Calculated properties

[PBE0@PBE] ordered W0.5Mo0.5Se0.5Te1.5 (space group Pm), isolated sheet, 3-layer-thick film: calculated bandgap energy = 1.8 eV
[PBE] MnPTe3, sheet: WF = 4.4 eV
[revPBE+D3(BJ)] ordered Si1.5Ge1.5N4 (space group Pm): enthalpy of mixing ΔH_mix from the P63/m end members Si3N4 and Ge3N4 = 16.05 meV/atom
[MS2] Y3FeCu (space group P63/m): DOS within ~0.4 eV of E_F = 1.135 states/eV per atom, spin polarisation of the electronic states near the Fermi level = -17.37 %, largest on-site spin moment = 1.927 μB
[PBEsol+D3] emplectite (CuBiS2), (100) face, slab thickness = 15.4 Å: ionization energy = 4.5 eV
[PBE] NiZnSe2(11-20) (space group R-3m), slab thickness = 7.2 Å: DOS within ~0.2 eV of E_F = 0.732 states/eV per atom
[PET-MAD-S 1.6 (machine-learned potential)] ordered Ta0.5Nb0.5P (space group Pc): modulus of rigidity (Hill average) = 99.36 GPa, E_VRH = 249.6 GPa, maximum zone-centre phonon frequency ω_max of the modelled cell = 378.1 cm-1, enthalpy of mixing ΔH_mix from the I41md end members NbP and TaP = -1.163 meV/atom, ν_H = 0.256, polycrystalline longitudinal sound velocity = 5.870 km s⁻¹
[r²SCAN] W2MoCrN4 (space group Cm), C-for-N substitution (next to 3 Cr and 3 W), substitution level 1/12 (remark: doubtful): total spin moment per cell = 6.628 μB
[LDA] MgAl4 (space group R-3m): DOS within ~0.2 eV of E_F = 0.427 states/eV per atom
[optB88-vdW] CdTa2O6 (space group C2/m): volume = 13 Å^3/atom
[PBEsol] rutile NiF2 (space group P42/mnm), neutral vacancy on the Ni sublattice, supercell size: 24 atoms: mean outward displacement of first-shell atoms from the defect site = 0.124 Å, greatest distance moved by any host atom = 0.150 Å
[PBE] Ti3NbAl2C2 (space group P3m1), (11-20) surface, 4.6 Å film: mean nearest-neighbor separation = 2.223 Å, geometric slab thickness excluding atomic radii = 3.006 Å, minimum distance between any two atoms = 2.013 Å